Simulation summary

- La3CuSnSe7 (P63): r²SCAN Debye mean of the sound speeds 2.25 km/s, highest sound speed in any direction 3.94 km/s, lowest sound speed in any direction 1.64 km/s, acoustic impedance of a polycrystal 22.3 MRayl, least lattice thermal conductivity at 300 K by Cahill's model 0.47 W/(m K)
- Ca3Zn2Ge3 (Cmcm): r²SCAN (remark: metallic, and in good metals electrons carry most of the heat) Debye mean of the sound speeds 3.35 km/s, highest sound speed in any direction 5.34 km/s, lowest sound speed in any direction 2.57 km/s, acoustic impedance of a polycrystal 22.7 MRayl, least lattice thermal conductivity at 300 K by Cahill's model 0.74 W/(m K)
- Mn₂Ga₃ (No. 83): r²SCAN (remark: metallic, and in good metals electrons carry most of the heat) Debye mean of the sound speeds 3.11 km/s, highest sound speed in any direction 4.95 km/s, lowest sound speed in any direction 2.52 km/s, acoustic impedance of a polycrystal 35.2 MRayl, least lattice thermal conductivity at 300 K by Cahill's model 0.89 W/(m K)
- MgSc2O4 (Fd-3m): r²SCAN Debye mean of the sound speeds 5.30 km/s, highest sound speed in any direction 9.02 km/s, lowest sound speed in any direction 4.12 km/s, acoustic impedance of a polycrystal 30.6 MRayl, least lattice thermal conductivity at 300 K by Cahill's model 1.42 W/(m K)